Simulation summary

Calculations on a neutral Sb-on-Bi antisite in PtBiSb [P213] (24-atom cell, from the pure elements) with PET-MAD-S 1.6 (machine-learned potential) yield an E_form of -0.34 eV.